DFT results

Within r²SCAN, pentalithium gallate (Li$_5$GaO$_4$) in Pbca, orthorhombic is found to have a rms displacement at 298 K (O, a) of 0.080 Å, a rms displacement at 298 K (O, b) of 0.080 Å and a rms displacement at 298 K (O, c) of 0.081 Å.